Computed values

compound & case & method & remark & result \\
\hline
amorphous indium-gallium oxide (1:5 In:Ga) & Ga atom (bonded to 4 O; 3.12 Å from the defect) at an O vacancy (charge +2; the missing O was bonded to 4 Ga; nearest metals Ga at 2.2 Å, Ga at 2.3 Å, Ga at 3.1 Å, Ga at 3.1 Å and Ga at 3.1 Å) & r2SCAN & such values missed their lab check; a learned potential made the glass; includes a lasting rearrangement of the glass & quadrupole interaction constant C_Q of the ⁷¹Ga nucleus 21.7 MHz; EFG asymmetry parameter η 0.89 \\
amorphous form of Ga$_{2}$O$_{3}$ & Ga atom (with a share of the trapped electrons; neighbours O at 1.82, 1.90 and 2.01 Å; nearest metal Ga at 2.48 Å; 1.53 Å from the defect) at an O vacancy with one H 2.6 Å away (charge -1; as H on metal; the missing O was bonded to 4 Ga; the metals nearest to the vacant site are Ga at 1.5 Å, Ga at 1.8 Å, Ga at 2.3 Å, Ga at 2.3 Å and Ga at 3.3 Å) & r2SCAN & such values missed their lab check; a learned potential made the glass; metals trap two of the electrons & quadrupole interaction constant C_Q of the ⁷¹Ga nucleus -31.8 MHz; EFG asymmetry parameter η 0.39 \\
amorphous indium-gallium oxide (1:2 In:Ga) & Ga atom (bonded to 4 O; 3.87 Å from the defect) at interstitial H (charge -1; as a hydroxyl; nearest metals Ga at 2.4 Å, In at 2.8 Å, Ga at 2.9 Å, Ga at 3.1 Å and Ga at 3.4 Å) & r2SCAN & such values missed their lab check; a learned potential made the glass; metals trap two of the electrons, and in HSE06 such forms are almost never as stable as charge +1 & quadrupole interaction constant C_Q of the ⁷¹Ga nucleus -31.0 MHz; EFG asymmetry parameter η 0.79 \\
amorphous indium-gallium oxide (1:1 In:Ga) & Ga atom (bonded to 4 O; 3.70 Å from the defect) at an O vacancy holding one H (charge +1; as H on metal; the missing O was bonded to 1 In and 2 Ga; nearest metals Ga at 1.6 Å, In at 2.1 Å, Ga at 2.1 Å, In at 3.5 Å and Ga at 3.7 Å) & r2SCAN & such values missed their lab check; a learned potential made the glass & quadrupole interaction constant C_Q of the ⁷¹Ga nucleus 32.0 MHz; EFG asymmetry parameter η 0.20 \\
amorphous gallium-zinc oxide (5:1 Ga:Zn) & Ga atom (neighbours O at 1.81, 1.83 and 1.83 Å; H at 1.62 Å; nearest metal Ga at 2.93 Å; 1.62 Å from the defect) at an O vacancy holding one H (charge +1; as H on metal; the missing O was bonded to 3 Ga; nearest metals Ga at 1.6 Å, Ga at 1.9 Å, Ga at 2.3 Å, Ga at 3.2 Å and Ga at 3.6 Å) & LAK on r2SCAN geometries & such values missed their lab check; a learned potential made the glass; includes a lasting rearrangement of the glass & quadrupole interaction constant C_Q of the ⁷¹Ga nucleus -15.5 MHz; EFG asymmetry parameter η 0.83 \\
amorphous gallium-zinc oxide (1:1 Ga:Zn) & Ga atom (bonded to 4 O; 3.34 Å from the defect) at an O vacancy (charge +2; the missing O was bonded to 2 Ga and 1 Zn; nearest metals Ga at 2.0 Å, Ga at 2.1 Å, Zn at 2.5 Å, Ga at 3.3 Å and Ga at 3.4 Å) & HSE06 on r2SCAN geometries & such values missed their lab check; a learned potential made the glass & quadrupole interaction constant C_Q of the ⁷¹Ga nucleus 17.7 MHz \\
amorphous gallium-zinc oxide (2:1 Ga:Zn) & Ga atom (bonded to 4 O; 3.31 Å from the defect) at an O vacancy (charge 0; the missing O was bonded to 2 Ga and 1 Zn; nearest metals Ga at 1.5 Å, Ga at 1.6 Å, Zn at 3.3 Å, Ga at 3.3 Å and Ga at 3.5 Å) & r2SCAN & such values missed their lab check; a learned potential made the glass & quadrupole interaction constant C_Q of the ⁷¹Ga nucleus -13.1 MHz; EFG asymmetry parameter η 0.56 \\
amorphous mixed oxide of indium, gallium and zinc in the atomic proportions 2:3:1 & Ga atom (bonded to 4 O at 1.81 to 1.88 Å), pristine, quenched model 6 & r2SCAN with semicore states & such values missed their lab check; a learned potential made the glass & quadrupole interaction constant C_Q of the ⁷¹Ga nucleus 11.2 MHz \\
amorphous mixed oxide of indium, gallium and zinc in the atomic proportions 1:4:1 & Ga atom (bonded to 5 O; 3.79 Å from the defect) at interstitial H (charge +1; as a hydroxyl; nearest metals Ga at 2.5 Å, Ga at 2.6 Å, Ga at 2.6 Å, Ga at 3.1 Å and Ga at 3.2 Å) & r2SCAN & such values missed their lab check; a learned potential made the glass & quadrupole interaction constant C_Q of the ⁷¹Ga nucleus 11.1 MHz; EFG asymmetry parameter η 0.85 \\
amorphous mixed oxide of indium, gallium and zinc in the atomic proportions 1:1:2 & Ga atom (bonded to 4 O; 3.85 Å from the defect) at an O vacancy with one H 4.3 Å away (charge -1; as H on metal; the missing O was bonded to 2 In and 2 Zn; the metals nearest to the vacant site are In at 1.7 Å, Zn at 1.9 Å, Zn at 2.0 Å, Zn at 2.6 Å and Zn at 3.3 Å) & HSE06 on r2SCAN geometries & such values missed their lab check; a learned potential made the glass; it may ionize in a larger cell; metals trap two of the electrons, and in HSE06 such forms are almost never as stable as charge +1; includes a lasting rearrangement of the glass & quadrupole interaction constant C_Q of the ⁷¹Ga nucleus 22.8 MHz \\